DFT results

At the SCAN level, NaMg14Ta (space group P-6m2) shows an E_f of 0.1 eV/atom. At the LAK level, Hf2ZrSiO8 (space group Cmmm, orthorhombic) (remark: doubtful: it includes the strain energy of another functional's geometry) shows an E_f of -3.5 eV/atom. At the DFT (PBE) level, W3NbSi8 (space group C2/m, monoclinic) shows an E_f of -0.3 eV/atom. According to PET-OMat-S (machine-learned potential), Ag5PdSn2 (space group Pm, monoclinic) has an E_f of -0.1 eV/atom. According to PET-OMat-S (machine-learned potential), Ru11Ni (space group P-6m2, hexagonal) has an E_f of 0.0 eV/atom. According to MACE-MPA-0 (machine-learned potential), ZrNb3O8 (space group Cmmm, orthorhombic) has an E_f of -2.8 eV/atom. At the PBE+U level, Co2ZnNb2O8 (space group C2/c, monoclinic) shows an E_f of -2.3 eV/atom. At the PET-MAD-S 1.6 (machine-learned potential) level, Ga2AsSb (space group P-4m2, tetragonal) shows an E_f of 0.1 eV/atom. According to SevenNet-l3i5 (machine-learned potential), MgZn13 (space group Fm-3c, cubic) has an E_f of 0.0 eV/atom. At the DFT (r2SCAN) level, Mn4C2AsCl (space group P-6m2) shows an E_f of -0.2 eV/atom. According to DFT (PBEsol), AuBS2 (space group P3m1) has an E_f of 0.1 eV/atom. According to DFT (PBEsol), Fe2CoPt2 (space group I4mm, tetragonal) (remark: doubtful) has an E_f of -0.1 eV/atom. According to r²SCAN+SOC, HfZrTaN3 (space group P3m1) has an E_f of -1.6 eV/atom. According to DFT (PBE), PbSrSn2O6 (space group I-42m) has an E_f of -1.8 eV/atom. At the DFT-LDA level, NaLiTa2O6 (space group R3, rhombohedral) (remark: doubtful: it includes the strain energy of another functional's geometry) shows an E_f of -3.0 eV/atom. At the DFT (PBE) level, SrMgVO4 (space group I4mm, tetragonal) shows an E_f of -2.4 eV/atom.